First-principles data

Within DFT-LDA, V_{S}⁰ (site 3 of 5) in Cd6S5Te in Cm (cell size N_atoms = 36) is found to have a theoretical maximum gap around the Fermi energy of 0.759 eV and a theoretical energy gap between occupied and unoccupied states of 0.759 eV.

a (001)-oriented As2Fe4Sc surface in P4_2/mnm (9.3 Å thick film) was studied in HISS (remark: doubtful), where its work function Φ equals 4.03 eV.

Hg_{Ga} in Al3As2GaSb2 in P3m1 (on 1 of 4 sublattice sites) was studied in HSE06 hybrid DFT, where its theoretical maximum gap around the Fermi energy equals 0.485 eV and its theoretical energy gap between occupied and unoccupied states equals 0.000 eV.

a (11-20)-oriented AsGa2InN2 surface in P3m1 (5.3 Å thick film) was studied in DFT (PBEsol), where its ionisation energy equals 4.97 eV.